Computed values

Crystal, Symmetry, Theory, Result
Ta3Mo3C5N, P2, PET-OMAD-S (machine-learned potential), transverse acoustic velocity vT in polycrystalline form 3.970 km s⁻¹; θD from elastic constants 596.8 K
Ga2Al3BSb6, Cm, MACE-MPA-0 (machine-learned potential), transverse acoustic velocity vT in polycrystalline form 2.262 km s⁻¹; θD from elastic constants 248.2 K
Zn2Sn2PBi2Sb, P1, PET-OMAD-S (machine-learned potential), transverse acoustic velocity vT in polycrystalline form 1.707 km s⁻¹; θD from elastic constants 183.6 K
Mg6ZnInGa, P-62c, SevenNet-0 (machine-learned potential), transverse acoustic velocity vT in polycrystalline form 1.622 km s⁻¹; θD from elastic constants 197.6 K
ZrTaTiWC4, Cm, r²SCAN, transverse acoustic velocity vT in polycrystalline form 4.468 km s⁻¹; θD from elastic constants 660.0 K
La3Pt3InGa2, Amm2, GGA-PBEsol, transverse acoustic velocity vT in polycrystalline form 1.794 km s⁻¹; θD from elastic constants 215.1 K
SrCaPd2O6, Amm2, GGA-PBEsol, transverse acoustic velocity vT in polycrystalline form 3.403 km s⁻¹; θD from elastic constants 498.9 K; hole eff. mass (directional harmonic avg.) 2.164 m_e
Ti12Al6CN5, P-31m, PET-OMat-S (machine-learned potential), transverse acoustic velocity vT in polycrystalline form 5.028 km s⁻¹; θD from elastic constants 695.8 K
Pb4AsI5, C2/m, GGA-PBEsol, transverse acoustic velocity vT in polycrystalline form 1.213 km s⁻¹; θD from elastic constants 119.2 K
Pt3PdCoNiSi6, Pm, PET-OMat-S (machine-learned potential), transverse acoustic velocity vT in polycrystalline form 2.483 km s⁻¹; θD from elastic constants 347.1 K
RbSc5Te7Se, Cm, PET-OMat-S (machine-learned potential), transverse acoustic velocity vT in polycrystalline form 1.932 km s⁻¹; θD from elastic constants 202.1 K
Ag2HgSiOTe2Se, Cm, SevenNet-0 (machine-learned potential), transverse acoustic velocity vT in polycrystalline form 1.088 km s⁻¹; θD from elastic constants 122.0 K